Calculated properties

Task: estimate the WC result for antiperovskite Fe3GaC (ferromagnetic configuration).
Answer: density of states within about 0.4 eV of the Fermi level 0.901 states/eV per atom, spin polarisation near the Fermi level -37.35 % and largest spin moment on one atom 1.117 μB

Q: What does SevenNet-l3i5 (machine-learned potential) give for Li2Nb2O3Te3 (space group R3, no. 146)?
A: The volume is 19 Å³ per atom.

Q: What does LAK give for W3Mn3Pt2 (space group P-6m2, no. 187) (-1.5% biaxial strain parallel to (11-20))?
A: The density of states within about 0.2 eV of the Fermi level is 0.781 states/eV per atom.

Task: estimate the DFT (PBEsol) result for SiSn (space group P3m1) (-1.5% biaxial strain in the (0001) plane).
Answer: volume 26 Å³ per atom

Q: What does mBJ give for Cd3S2Se (space group P3m1, no. 156)?
A: The calculated smallest direct gap is 2.236 eV.

Task: estimate the DFT (PBE) result for SrCaW2Se6 (space group P4/mmm) (remark: doubtful).
Answer: density of states within about 0.2 eV of the Fermi level 0.387 states/eV per atom

Q: What does HSE06@PBE give for WMo3S8 (space group P-6m2, no. 187) (-2.4% biaxial strain parallel to (0001))?
A: The calculated smallest direct gap is 2.405 eV.

Q: What does DFT-LDA give for RuWO5 (space group Pmma, no. 51) (remark: doubtful: it includes the strain energy of another functional's geometry)?
A: The formation energy is -1.9 eV per atom.